Simulation summary

compound & space group & case & theory & result \\
\hline
LiAuH2 & R-3m & - & GGA-PBEsol & Voigt–Reuss–Hill shear modulus 27.51 GPa; E_VRH 69.82 GPa; single-crystal elastic constant C11 83.06 GPa; single-crystal elastic constant C12 35.45 GPa; single-crystal elastic constant C13 25.25 GPa \\
Ta5W2 & C2/m, No. 12 & - & MACE-MPA-0 (machine-learned potential) & Voigt–Reuss–Hill shear modulus 71.46 GPa; E_VRH 195.9 GPa; Poisson's ratio (Voigt–Reuss–Hill average) 0.371; polycrystalline P-wave velocity 4.494 km/s; aggregate shear-wave velocity VS 2.038 km/s; elastic Debye temperature θD 263.2 K \\
SrRuTeO6 & P312, No. 149 & - & GGA-PBEsol & Voigt–Reuss–Hill shear modulus 44.59 GPa; E_VRH 116.5 GPa; single-crystal elastic constant C11 217.8 GPa; single-crystal elastic constant C12 113.8 GPa; single-crystal elastic constant C13 56.67 GPa; single-crystal elastic constant C33 105.7 GPa \\
CdGa2SnAs4 & I-42m, No. 121 & - & PET-OMat-S+D3(BJ) (machine-learned potential) & Voigt–Reuss–Hill shear modulus 25.07 GPa; E_VRH 65.96 GPa; single-crystal elastic constant C11 79.48 GPa; single-crystal elastic constant C12 49.47 GPa; single-crystal elastic constant C13 48.79 GPa; single-crystal elastic constant C33 82.54 GPa \\
Ba2VO3H & Immm, No. 71 & - & GGA-PBEsol & Voigt–Reuss–Hill shear modulus 52.79 GPa; E_VRH 135.3 GPa; Poisson's ratio (Voigt–Reuss–Hill average) 0.282; polycrystalline P-wave velocity 5.306 km/s; aggregate shear-wave velocity VS 2.924 km/s; elastic Debye temperature θD 398.8 K \\
RbIn2GaI4 & P2/m, No. 10 & - & PET-OMat-S (machine-learned potential) & Voigt–Reuss–Hill shear modulus 5.77 GPa; E_VRH 15.04 GPa; Poisson's ratio (Voigt–Reuss–Hill average) 0.303; polycrystalline P-wave velocity 2.210 km/s; aggregate shear-wave velocity VS 1.174 km/s; elastic Debye temperature θD 110.4 K \\
Na3PTe4 & Pmn21, No. 31 & - & PET-OMat-S (machine-learned potential) & Voigt–Reuss–Hill shear modulus 6.68 GPa; E_VRH 17.67 GPa; Poisson's ratio (Voigt–Reuss–Hill average) 0.324; polycrystalline P-wave velocity 2.625 km/s; aggregate shear-wave velocity VS 1.341 km/s; elastic Debye temperature θD 137.9 K \\
Hg3BeSTe3 & R3m, No. 160 & - & MACE-MPA-0 (machine-learned potential) & Voigt–Reuss–Hill shear modulus 15.31 GPa; E_VRH 40.79 GPa; single-crystal elastic constant C11 60.53 GPa; single-crystal elastic constant C12 27.98 GPa; single-crystal elastic constant C13 26.93 GPa; single-crystal elastic constant C33 82.04 GPa \\
ScAgIn2 & Fm-3m, No. 225 & - & DFT-LDA & Voigt–Reuss–Hill shear modulus 20.14 GPa; E_VRH 55.84 GPa; single-crystal elastic constant C11 104.2 GPa; single-crystal elastic constant C12 70.32 GPa; single-crystal elastic constant C44 22.64 GPa; Poisson's ratio (Voigt–Reuss–Hill average) 0.386 \\
Ti3Mo5 & P4/mmm, No. 123 & on the lattice of Ti3Co5 & PET-OMat-S (machine-learned potential) & Voigt–Reuss–Hill shear modulus 93.71 GPa; E_VRH 263.1 GPa; single-crystal elastic constant C11 613.4 GPa; single-crystal elastic constant C12 354.4 GPa; single-crystal elastic constant C13 377.2 GPa; single-crystal elastic constant C33 659.8 GPa \\
ZnPo (zinc polonide) & P63mc, No. 186 & - & GAM & Voigt–Reuss–Hill shear modulus 14.92 GPa; E_VRH 38.02 GPa; ΔE relative to the ZB phase 9.60 meV atom⁻¹; Poisson's ratio (Voigt–Reuss–Hill average) 0.274; polycrystalline P-wave velocity 2.753 km/s; aggregate shear-wave velocity VS 1.536 km/s \\
B4NP2As & P3m1 & - & GGA-PBEsol & Voigt–Reuss–Hill shear modulus 69.05 GPa; E_VRH 183.3 GPa; single-crystal elastic constant C11 280.9 GPa; single-crystal elastic constant C12 174.1 GPa; single-crystal elastic constant C13 45.46 GPa; single-crystal elastic constant C33 506.8 GPa \\